Sc3Mg3Co [#227]
functional: r²SCAN
states at the Fermi level: 0.97 per eV per atom

Pd5AgAl6 [#10]
functional: r²SCAN
states at the Fermi level: 0.27 per eV per atom

YPu5P6 [C2/m]
functional: r²SCAN
states at the Fermi level: 0.88 per eV per atom

AgZn7Ga4 [#164]
functional: r²SCAN
states at the Fermi level: 0.28 per eV per atom

Mg2Rh4GaSn [#123]
functional: r²SCAN
states at the Fermi level: 0.19 per eV per atom

HoNiGa [Pnma]
functional: r²SCAN
states at the Fermi level: 0.56 per eV per atom

Cu2Si [Cm]
functional: r²SCAN
states at the Fermi level: 0.25 per eV per atom

PtAu2Sb6 [#162]
functional: r2SCAN+rVV10
states at the Fermi level: 0.39 per eV per atom

ZnSc5Se4 [#87]
functional: r²SCAN
states at the Fermi level: 0.33 per eV per atom

TiCrB3 [#63]
functional: r²SCAN
states at the Fermi level: 0.46 per eV per atom

NaSr3PtO6 [#167]
functional: r²SCAN
states at the Fermi level: 0.42 per eV per atom

Ba2Au3GaSb4 [#115]
functional: r2SCAN+rVV10
states at the Fermi level: 0.27 per eV per atom

MgHf5Ru6 [#71]
functional: r²SCAN
states at the Fermi level: 0.34 per eV per atom

Sc6PtGa2 [#71]
functional: r²SCAN
states at the Fermi level: 0.59 per eV per atom

Cs2AmNb2O7 [#63]
functional: r²SCAN
states at the Fermi level: 0.25 per eV per atom

Ru2AlSi [P4/mmm]
functional: r²SCAN
states at the Fermi level: 0.41 per eV per atom

CoPtZnAl [#216]
functional: r²SCAN
states at the Fermi level: 0.21 per eV per atom

YPd2Al2 [#129]
functional: r²SCAN
states at the Fermi level: 0.65 per eV per atom

TmRuGe [#62]
functional: r²SCAN
states at the Fermi level: 0.74 per eV per atom

Sc3PtIn3Ge2 [P-62m]
functional: r²SCAN
states at the Fermi level: 0.59 per eV per atom

Ti2GaGe [#11]
functional: r²SCAN
states at the Fermi level: 0.49 per eV per atom

Sc3NiAl2 [#123]
functional: r²SCAN
states at the Fermi level: 0.43 per eV per atom

La2AgAu3Sn4 [#115]
functional: r²SCAN
states at the Fermi level: 0.41 per eV per atom

CaTl3 [Pm-3m]
functional: r²SCAN
states at the Fermi level: 0.48 per eV per atom